First-principles data

SrO$_{2}$(100) slab in Immm, d$_{slab}$ = 14.7 Å by optB88-vdW → CBM depth below vacuum 1.6 eV
AgInSe2 in Pna21, (010) surface, 17.1 Å film by PBEsol+D3 → CBM depth below vacuum 4.8 eV
HgZn4Te5 in I-4m2, (100) surface, 8.7 Å film by DFT-PBEsol → CBM depth below vacuum 3.7 eV
tetragonal BaO$_{2}$(100) slab in I4/mmm, d$_{slab}$ = 9.4 Å by hybrid DFT (HSE06) → CBM depth below vacuum 1.4 eV
RbHS(11$\bar{2}$0) slab in R3m, d$_{slab}$ = 7.7 Å by optB86b-vdW → CBM depth below vacuum 2.0 eV
HfSiO4 in I41/amd, (110) surface, 7.0 Å film by vdW-DF-C09 → CBM depth below vacuum 3.6 eV
HgAgRbTe$_{2}$(100) slab in C2/m, d$_{slab}$ = 20.6 Å by DFT-PBEsol → CBM depth below vacuum 3.6 eV
BaHo2PdO5(101) slab in P4/mbm, 4.3 Å film by DFT-PBEsol → CBM depth below vacuum 3.2 eV
AlBAs$_{2}$(11$\bar{2}$0) slab in R3m, d$_{slab}$ = 3.7 Å by optB88-vdW → CBM depth below vacuum 4.3 eV
HgZn3STe3 in Amm2, (010) surface, 17.0 Å film by DFT (r2SCAN) → CBM depth below vacuum 4.9 eV
Al$_{2}$In$_{2}$PSb$_{3}$(010) slab in Cm, d$_{slab}$ = 6.6 Å by HSEsol → CBM depth below vacuum 4.6 eV
Rb2LiAlF6 in P-3m1, (11-20) surface, 5.9 Å film by HLE16 → CBM depth below vacuum 1.7 eV
In2MnNiO6 in P21/c, (010) surface, 8.0 Å film by DFT (r2SCAN) → CBM depth below vacuum 5.0 eV
GaAlNAs in P2221, (110) surface, 3.6 Å film by DFT-PBEsol → CBM depth below vacuum 3.4 eV
MgV4S8 in F-43m, (001) surface, 4.9 Å film by hybrid DFT (HSE06) (remark: doubtful: the cells may be in different spin or electronic states, so their differences needn't come from the stated change) → CBM depth below vacuum 5.1 eV
MgBaF$_{4}$(010) slab in Cmcm, d$_{slab}$ = 21.6 Å by r2SCAN+SOC → CBM depth below vacuum 1.0 eV
Sr$_{5}$Se$_{4}$Te(100) slab in I4/m, d$_{slab}$ = 19.9 Å by HSE12s+SOC → CBM depth below vacuum 2.2 eV
BiSb$_{2}$GaSe$_{6}$ in Cm, free-standing 2D crystal, thickness 1 layer by rVV10 (remark: doubtful) → CBM depth below vacuum 5.1 eV
Sn$_{2}$GeSi(010) slab in P2$_{1}$/m, 8.6 Å thick hydrogen-passivated film by vdW-DF2 → CBM depth below vacuum 4.1 eV
InCl3, sheet by hybrid DFT (HSE06) → CBM depth below vacuum 3.8 eV
CsInVCl6 in P312, (11-20) surface, 13.0 Å film by DFT-PBEsol (remark: not the ground state) → CBM depth below vacuum 4.1 eV
Bi$_{2}$Sb$_{4}$S$_{4}$Te$_{5}$ in Cm, free-standing 2D crystal, thickness 1 layer by rVV10 → CBM depth below vacuum 4.8 eV
SnSe$_{3}$(100) slab in P2$_{1}$/m, d$_{slab}$ = 16.8 Å by DFT (r2SCAN) → CBM depth below vacuum 4.5 eV
Be$_{2}$SrN$_{2}$(100) slab in I4/mcm, d$_{slab}$ = 11.2 Å by hybrid DFT (HSE06) → CBM depth below vacuum 2.5 eV